Simulation summary

Formula	Symmetry	Case	Method	Remark	Result
LaCu4In	#216	neutral La antisite on the Cu site, 24-atom supercell, elemental reference states	optB86b-vdW	doubtful: it includes the strain energy of another functional's geometry	formation energy 2.33 eV
HfTa2N(100) slab	#129	9.8 Å thick film	r²SCAN	-	density of states within about 0.2 eV of the Fermi level 0.714 states/eV per atom